titanium tribromide [R-3, rhombohedral] by DFT (LDA) → magnetic moment per atom 0.2 Bohr magnetons per atom
CaMnRhAs2 (calcium manganese rhodium arsenide) [F222, orthorhombic] by PBEsol+DMFT → largest long-lived d-shell local moment in the paramagnetic state 1.348 μ_B, maximum instantaneous local moment of a d shell 2.374 μ_B, quasi-particle mass in units of the bare band mass 2.124
MgRh3B [Amm2] by HISS → calculated energy gap 0.0 eV
MgCdO2 [R-3m] by DFT (r2SCAN) → a-axis lattice constant 3.140 Å, c-axis length 15.75 Å, D_calc 6.248 g/cm3, mean nearest-neighbour (NN) spacing 2.192 Å
Na3La2AcTe6 [C2/m] by DFT (r2SCAN) → total (electronic + ionic) dielectric constant 14
PtPdAgGa intermetallic [Cmm2, orthorhombic] by DFT (PBEsol) → DOS near EF (about ±0.4 eV) 0.277 states/eV per atom
CdZn3Se2Te2 [R3m, rhombohedral], ε_[11-20] = +1.5%, uniaxial by Stillinger-Weber (force field) (remark: without LO-TO splitting) → highest optical phonon frequency at Γ 308 cm-1
KLiS [P-6m2] by TPSSh → calculated minimum direct energy gap 3.641 eV
Na2CuBi intermetallic [Cmcm, orthorhombic] by r²SCAN50+SOC → mean atomic volume 26 Å³ per atom
Sc2Ag2AlIn [Pm] by OFR2 → DOS near EF (about ±0.4 eV) 0.668 states/eV per atom
SrCaPd2Au8 intermetallic [Imm2, orthorhombic] by DFT (r2SCAN) → DOS near EF (about ±0.4 eV) 0.270 states/eV per atom, shear modulus (VRH average) 37.49 GPa, Young's modulus E in the Hill approximation 101.3 GPa, maximum zone-centre vibrational frequency of the computational cell 200.6 cm-1, energy of mixing ΔE_mix (reference states: SrPdAu4 and CaPdAu4, both in space group P-6m2) -1.345 meV per atom, polycrystalline Poisson's ratio ν (Hill average) 0.351
phosphorus trifluoride [Ama2, orthorhombic], at p = 2 GPa by DD-RSH-CAM → calculated minimum direct energy gap 10.75 eV
Na2Li2SrP2 (sodium lithium strontium phosphide) [R-3m, rhombohedral] by DFT (r2SCAN) → mean atomic volume 21 Å³ per atom
Ca2IrCdC (calcium iridium cadmium carbide) [P4/mmm, tetragonal] by hybrid DFT (HSE06) → enthalpy of formation -0.3 eV per atom
2H β-gallium selenide, +2% (10-10) biaxial strain by HSE06+D3 → calculated energy gap 1.9 eV [experiment: unstrained GaSe (hexagonal, P63/mmc): band gap 2.09 eV]
SrCaO2 [I41/amd], +1.5% uniaxial strain along [110] by DFT (r2SCAN) → a-axis lattice constant 5.028 Å, c-axis length 9.897 Å, D_calc 4.240 g/cm3, mean nearest-neighbour (NN) spacing 2.411 Å, d_min(Sr–first shell) 2.516 Å, distance from strontium to the furthest atom in its first coordination sphere 2.573 Å
Ga2GeTe [I-42d] by LAK → harmonic average of the effective mass of holes over crystal directions 0.124 m0
Hf2AlN MAX phase [P63/mmc] by r²SCAN+rVV10 → DOS near EF (about ±0.2 eV) 0.329 states/eV per atom
CdMgZnSSe2 [Cc, monoclinic], ε_[010] = -0.75%, uniaxial by DFT (r2SCAN) → calculated minimum direct energy gap 2.186 eV
CaRuO4 (calcium ruthenium oxide) [I4_1/a, tetragonal], +1% biaxial strain in (001), no Poisson relaxation by MACE-MPA-0 (machine-learned potential) (remark: without LO-TO splitting) → highest optical phonon frequency at Γ 760 cm-1
ZrAuGa [F-43m] by DFT (LDA) → mean atomic volume 20 Å³ per atom
Na4KH5 (sodium potassium hydride) [R-3m, rhombohedral] by PET-OMAD-S (machine-learned potential) → enthalpy of formation -0.2 eV per atom
SiH3I [Pmn2_1, orthorhombic], at p = 3 GPa by DFT (LDA) (remark: without LO-TO splitting) → highest optical phonon frequency at Γ 2150 cm-1
RuPdGaAl intermetallic [F-43m, cubic] by MACE-MPA-0 (machine-learned potential) → lowest optical phonon frequency at Γ (imaginary shown as negative) 157.7 cm-1